Calculated properties

| formula | symmetry | case | method | remark | result |
|---|---|---|---|---|---|
| α-cristobalite SiO₂(101) with a single-silanol density of 4.9 nm⁻² | - | reaction Al-O-H* + SiH(NMe2)3 → Al-O-SiH(NMe2)2* + HNMe2 (next cycle's ligand exchange; following O-H* + AlMe3 → O-AlMe2* + CH4 and then O-AlMe2* + H2O → O-AlMe(OH)* + CH4 and then O-AlMe(OH)* + H2O → O-Al(OH)2* + CH4; the grafted Al is bonded to one O and one OH of the surface), simulation cell of area 1.63 nm² | r2SCAN+rVV10 | the saddle covers only part of the step; the starting surface has a lower form | TS bond length of the new H-N bond 1.03 Å; TS bond length of the new Si-O bond 1.85 Å; TS bond length of the new H-O bond 1.16 Å; interatomic O-H distance at the TS for the shorter of two bonds that break 1.27 Å; interatomic O-H distance at the TS for the longer of two bonds that break 1.80 Å; TS bond length of the scissile Si-N bond 1.96 Å |
| the aqueous oxidation of the Ge-Si bond of GeH2(OH)-SiH3 (a cluster model of SiGe) by H2O2 with F⁻ | - | 3 further explicit waters, etchant at 1 mol/L, its parts already together, multistep oxidation | ωB97M-V/C-PCM//B3LYP-D4 | this method missed its lab check; ωB97M-V's barriers for Ge and SiGe are far above those from measured etch rates | ΔG‡ at 25 °C (maximum rise in G from the reactants or any prior minimum) 67.8 kJ/mol; decadic logarithm of the Eyring–Polanyi rate per bond in s⁻¹ at 25 °C with the pre-formed etchant complex at 1 mol dm⁻³ 0.9 |
| Ge(001) surface with a 2×1 surface unit cell and H termination | - | reaction Si2H6(g) + H* → Si2H5* + H2(g) (exchange with a surface group; the molecule's Si atom gives one of its own H atoms to the leaving group, and takes the surface's) at a surface Sn atom next to Ge, surface supercell of 2.56 nm² | rev-vdW-DF2//r2SCAN+rVV10 | not checked against measurements | E_ads before reaction (negative = bound) -0.32 eV; net reaction energy including product desorption, from separated reactants to separated products -0.57 eV; reaction energy from separated reactants to adsorbed products, before desorption -0.62 eV; desorption energy E_des (gaseous product) 0.05 eV |
| gaseous AlHFCl | - | name: chlorofluorohydridoaluminium | binary-encounter-Bethe (BEB) theory on G0W0 levels//ωB97X-D3(BJ) | not checked against measurements | electron-impact ionization rate constant (Maxwellian EEDF, T_e = 2 eV) 8e-17 m³/s; electron-impact ionization rate constant (Maxwellian EEDF, T_e = 3 eV) 9.3e-16 m³/s; electron-impact ionization rate constant (Maxwellian EEDF, T_e = 5 eV) 7.7e-15 m³/s; electron-impact ionization rate constant (Maxwellian EEDF, T_e = 10 eV) 4.6e-14 m³/s |
| orthorhombic Hf₀.₅Zr₀.₅O₂(100)/amorphous SiO₂ stack | - | Si atom (bonded to 4 O at 1.59 to 1.65 Å; 1.7 Å from the defect's centre; 0.3 Å into the amorphous SiO2 from the interface) at an O vacancy (charge +2; 1.9 Å into the amorphous SiO2 from the interface) in a stack | PBEsol ΔSCF on HSE06 geometries | atoms' shifts narrowly missed their lab check; one small model of the interface; the alloy is an ordered stand-in; includes a wider rearrangement of the stack; atoms move off their sites; the defect has rebonded away from its first site; the frozen core made Si's shifts 12% too large in test molecules | core-level shift (CLS) of Si 2p from its mean binding energy inside the pristine (defect-free) amorphous SiO₂ -0.53 eV; initial-state (IS) core-level shift ΔE_IS of Si 2p, with the mean binding energy inside the defect-free amorphous SiO₂ taken as zero 0.05 eV; Si 2p CLS, screening part (ref. mean line inside defect-free a-SiO₂) -0.58 eV |
| CH₃CH₂OH* decomposition to CH₃CHOH* and H* on the (111) face of rhodium carrying 1.9 acetylacetonate groups per square nanometer | - | 1.57 nm² cell, acac: acetylacetonate | harmonic transition-state theory on RPBE//rev-vdW-DF2 | - | log10 of the reverse reaction rate per site in s⁻¹ at unit coverages and 300 °C 8.8 |
| H-terminated Si(100)-(2×1) (one H per dimer atom) | - | recoil ejection of H from the surface, outermost H held by 1 H-Si bond to the surface, knocked at 50° to the outward normal with a random open azimuth, 4.711 eV recoil, single trajectory, 1.18 nm² slab cell, 0 K | r2SCAN molecular dynamics | - | magnetization integrated over the atomic spheres of the H at 3.23 fs 0.00 μB; magnetization integrated over the atomic spheres of the H at 8.68 fs 0.33 μB; magnetization integrated over the atomic spheres of the H at 17.24 fs 0.36 μB; magnetization integrated over the atomic spheres of the H at 28.52 fs 0.38 μB; magnetization integrated over the atomic spheres of the H at 41.24 fs 0.38 μB; magnetization integrated over the atomic spheres of the H at 55.23 fs 0.38 μB |
| AuSn | P6₃/mmc, No. 194 | NiAs structure, sheared on the (0001) plane in the [11̄00] direction, all other stresses zero | PBEsol | the same calculation in r2SCAN missed its lab check | ideal shear strength (first maximum of the true stress) 3.37 GPa |
| non-crystalline In–Ga–Zn oxide with [In]:[Ga]:[Zn] = 1:3:2 | - | O atom (bonded to 2 In and 1 Ga; 3.89 Å from the defect) at interstitial H (charge +1; as a hydroxyl; nearest metals Zn at 2.3 Å, In at 2.6 Å, Ga at 2.8 Å, Zn at 2.9 Å and Ga at 2.9 Å) | r2SCAN | such values missed their lab check; a learned potential made the glass; includes a lasting rearrangement of the glass | ¹⁷O NMR quadrupolar coupling parameter C_Q 5.58 MHz; EFG asymmetry parameter η 0.13 |
| bare monoclinic ZrO2(-111) | - | etch step *OH + *OH → *O + H2O(g) (H2O forming from OH and a neighbouring OH; once the site has reacted with 2 HF), 1.33 nm² cell | r2SCAN+rVV10 | not checked against measurements; the initial surface may have a lower form | E_act 1.56 eV; reverse barrier height referenced to the adsorbed products 0.54 eV |
| a-Si₃N₄ surface at coverages of 4.3 nm⁻² for NH₂ and 4.3 nm⁻² for NH | - | etch step (*N)2(*NH)Si(OH) + H2O(g) + H2O(g) → (*N)2Si(OH)2···*NH2 + H2O(g) (H2O adding across the Si-N back bond (to *NH), with a second H2O as the proton's relay), at the reacting Si, whose initial neighbours O, N, N and N sit at 1.64, 1.71, 1.79 and 1.86 Å, lateral cell area 1.16 nm² | RPBE//r2SCAN+rVV10 | not checked against measurements; its edge-sharing tetrahedra may be unusually reactive; one patch of a glass that a learned potential made; one site of one small amorphous model; other bonds change too; the surface is metastable, as it has a lower form | reaction energy ΔE_r (free reactants → free products) -2.10 eV; reaction energy from separated reactants to adsorbed products -2.31 eV; desorption energy E_des of the volatile product 0.21 eV |
| diffusion of the pair of substitutional In and a vacancy on Ni sites in bulk CsCl-type NiAl | - | - | RPBE | not checked against measurements | diffusion barrier 2.35 eV |
| amorphous In-Ga oxide (In:Ga = 1:5) | - | O atom (bonded to 2 In and 1 Ga; 2.67 Å from the defect) at an O vacancy holding two H (charge 0; as two H on metals; the missing O was bonded to 1 In and 2 Ga; nearest metals Ga at 1.6 Å, Ga at 2.1 Å, In at 2.4 Å, Ga at 3.2 Å and Ga at 3.6 Å) | r2SCAN | not checked against measurements; a learned potential made the glass; with the core hole its sign may differ | initial-state O 1s core-level shift (CLS) from the mean O binding energy in the defect-free film -0.48 eV; initial-state O 1s core-level binding energy shift relative to the same atom in the defect-free structure -0.04 eV |
| Zn2SnO4 | P4122 | K on Sn's site | DD-RSH-CAM | this charge state isn't settled | distance between K and its nearest neighbor O in the -1 charge state 2.36 Å; K dopant offset from the lattice site at q = -1 0.22 Å; distance between K and its nearest neighbor O in the -2 charge state 2.36 Å; K dopant offset from the lattice site at q = -2 0.19 Å; distance between K and its nearest neighbor O in the -3 charge state 2.40 Å; K dopant offset from the lattice site at q = -3 0.14 Å |
| ZnSe cluster model Zn(OH)(H₂O)₂-SeH in the intermediate state of its Zn–Se bond-breaking reaction with HBr in water | - | 3 further explicit waters, etchant at 1 mol/L, its parts already together, a path on which the metal first binds the new group; at this point: with the bond whole and a new group other than water on the metal | ωB97M-V/SMD//B3LYP-D4 | - | Zn-Se Wiberg bond order (bond to the leaving group) 0.35; IAO charge on the central Zn atom 1.40 e; IAO atomic charge on the departing Se atom -0.76 e; Wiberg bond index of the newly formed Zn–Br bond 0.26 |
| non-crystalline In–Ga–Zn oxide with [In]:[Ga]:[Zn] = 3:1:1 | - | O atom (bonded to 1 In, 1 Ga and 1 Zn at 1.78 to 2.10 Å), defect-free, melt-quenched sample 6 | r2SCAN | such values missed their lab check; a learned potential made the glass | ¹⁷O NMR quadrupolar coupling parameter C_Q 4.92 MHz; EFG asymmetry parameter η 0.62 |
| Ta₅N₆ | P6₃/mcm, No. 193 | one H atom captured by the N monovacancy, H in 4-fold Ta coordination | r2SCAN | the real crystal is probably full of vacancies, unlike this ideal one | minimum H-Ta distance 1.91 Å; H–vacancy distance (vacancy on the nearest ideal N site) 0.69 Å |
| non-crystalline In–Ga–Zn oxide with [In]:[Ga]:[Zn] = 2:1:3 | - | O atom (bonded to 2 In and 1 Ga; 1.49 Å from the defect) at interstitial H (charge +1; as a hydroxyl; nearest metals Zn at 2.4 Å, Zn at 2.5 Å, In at 2.5 Å, Ga at 2.7 Å and In at 2.7 Å) | LAK on r2SCAN geometries | such values missed their lab check; a learned potential made the glass; includes a lasting rearrangement of the glass | ¹⁷O NMR quadrupolar coupling parameter C_Q 2.08 MHz |
| hydroxylated m-HfO₂(1̄11) surface (OH coverage: 2.3 nm⁻² terminal, 2.3 nm⁻² bridging) | - | band of the Si-O stretch of O bonded to Hf and Si (one mode per cell) at the reacting site after the step O-H* + SiMe3Cl → O-SiMe3* + HCl, simulation cell of 1.3 nm² | rev-vdW-DF2 | such values missed their lab check in r2SCAN+rVV10; the product may have lower forms | harmonic frequency 919 cm^-1 |
| Ru-doped 2H-MoTe₂ (P63/mmc) with 4.17% of Mo sites substituted (5.4×10²⁰ cm⁻³) | - | bulk layered crystal, periodic neutral dopants, undoped r2SCAN+rVV10 lattice, site symmetry mm2, no SOC | r2SCAN on r2SCAN+rVV10 geometries | not checked against measurements; another form is close in energy, and other methods may prefer it | dopant-induced energy shift of the lowest-lying state split from the valence-band edge -0.061 eV; SW of the lowest VBM sublevel 85 %; change in energy with doping of the next-to-lowest level arising from valence band edge splitting 0.213 eV; spectral weight carried by the second-lowest component of the split valence band maximum 10 % |
| a single Hf adatom on monolayer 1T-HfS2 | - | - | PBEsol | the same calculation in r2SCAN+rVV10 missed its lab check on barriers | adatom migration barrier for hopping in the most favorable direction 0.887 eV |
| SiGe (space group F-43m) doped with 3.7×10²⁰ cm⁻³ Se occupying 1.56% of the Ge sublattice | - | chemically ordered alloy, periodic neutral impurities, r2SCAN lattice of the undoped host, spin-orbit coupling neglected | HSE06 on r2SCAN geometries | not checked against measurements; its carriers are neither clearly free nor bound | VBM shift upon doping, with host-core alignment -0.043 eV; Bloch character retained by the valence band edge 98 %; Se-projected weight of the valence-band edge 0.7 % |
| the reaction Mo(N(CH3)2)4* + H* → Mo(N(CH3)2)3* + HN(CH3)2* on Mo(321) precovered with 10.8 H per nm² | - | 1.67 nm² cell | r2SCAN+rVV10//rev-vdW-DF2 | the same calculation in rev-vdW-DF2 missed its lab check on clean surfaces' barriers; only an estimate, as no saddle converged | activation barrier from reactants adsorbed at infinite separation 1.16 eV |
| initially clean Al(100) after adsorption of 0.8 I atoms per nm² | - | reaction HI(g) → I(surface) + 1/2 H2(g), cell area 1.27 nm² | r2SCAN+rVV10 | this method missed its lab check | cumulative average reaction energy up to this coverage, starting from zero -1.38 eV |
| ordered Hf₀.₅Zr₀.₅O₂ | Pc, No. 7 | La dopant on a Hf site complexed with a Ta dopant on a Hf site, polar orthorhombic phase, Hf and Zr in alternate (001) planes, charge +1, spin 1/2, about C1 symmetry, nucleus: La with 8 O at 2.29 to 2.96 Å, part of the defect, 2.32 Å from the atom with the most spin | r2SCAN on HSE06 geometries | a lower, rearranged state exists; the isotropic part lacks core polarization | isotropic HFCC for lanthanum-139 119 MHz; anisotropic ¹³⁹La hyperfine coupling constant b (A∥ = a + 2b) 50.3 MHz |
| bare (010) β-Ga₂O₃ | - | Si atom (in Cl2Si; bonded to 2 Cl, and to 2 O of the surface) of reacted SiCl4 (split into Cl2Si (on O) and 2 × Cl (on Ga)), adsorbed at an areal density of 0.73/nm² | HSE06 ΔSCF on r2SCAN+rVV10 geometries | not checked against measurements; the surface is metastable, as it has a lower form; other products may be lower | Si 2p3/2 core-level shift with respect to Si bound to 4 Cl atoms in gaseous SiCl₄ -1.50 eV |
| AlN | - | B dopant on an Al site complexed with a Si dopant on an Al site, C1-symmetric defect with net charge -1 | PBEsol at r2SCAN's lattice | - | shortest Si–N bond length at the defect 1.693 Å; ⟨d(B–N)⟩ over 3 N neighbors of the defect B 1.646 Å |
| the reaction RuF5* + B* → RuF4* + BF* on Ru(0001) precovered with 23.6 B per nm² | - | 1.02 nm² cell | harmonic transition-state theory on optB88-vdW//rev-vdW-DF2 | the same calculation in rev-vdW-DF2 missed its lab check on clean surfaces' barriers; the surface itself rearranges; the layer rearranges into a higher form than its reference, and a lower one may exist; an adsorbed state may be short-lived; it may split as it lands; the layer has a lower arrangement that the search missed; the search may have missed a lower arrangement of the layer; only an estimate, as no saddle converged; may be too fast, as any rise to the separated fragments isn't counted | log10 k_fwd (s⁻¹ per site, unit coverages) at 200 °C 12.0; log10 k_fwd (s⁻¹ per site, unit coverages) at 300 °C 12.2; log10 k_fwd (s⁻¹ per site, unit coverages) at 400 °C 12.3 |
| bare InP(110) | - | C atom (bonded to 3 H and N; one of 6 alike) of intact adsorbed HfCp(NMe2)3, coverage 0.68 per nm² | r2SCAN on r2SCAN+rVV10 geometries | - | atoms-in-molecules (AIM) charge on C in the ground state 0.37 e; final-state partial charge on C from Bader analysis, including the charge of the core hole -0.77 e; adsorbate's uptake of Bader electrons in response to core ionisation (overstates the charge transfer) 0.13; spread of the C 1s initial-state shifts across like atoms (highest minus lowest) 0.45 eV |
| solution equilibrium [Ce(HSO₄)(H₂O)₈]^3+ <=> [Ce(SO₄)(H₂O)₇]^2+ + H₂O + H^+ (water as solvent) | - | ligand, in any protonation state: sulfate | PBE0-D3(BJ)/SMD//B3LYP-D4 with no outer waters and a literature proton hydration energy | the same calculation in ωB97M-V/SMD missed its lab check; the method's mean absolute error on like measurements is 4.1 log units | pKa value at 25 °C -12.4 |
| F impurity at the coincidence interface of (111)-oriented Cu and (0001)-oriented Ti | - | one solute atom per 0.66 nm², with Ti strained -0.6% and -0.6% to fit a 4:3 surface-cell match at 30° rotation | PBEsol | the same calculation in r2SCAN missed its lab check; an idealized interface, with no sites tried inside the Ti; the conductor would break within itself first | Rice-Wang ΔW_sep per solute, solute retained on the cleaved Cu surface (< 0 embrittling) 0.12 eV |
| additional titanium atom in the amorphous HfSiO₄ matrix | - | charge state +3, E_F at midgap, averaged over the lowest-energy site of each cell | DD-PBE0 on r2SCAN geometries | not checked against measurements; a learned potential made the glass | formation energy with μ_Ti set to the energy of an isolated Ti atom -7.15 eV |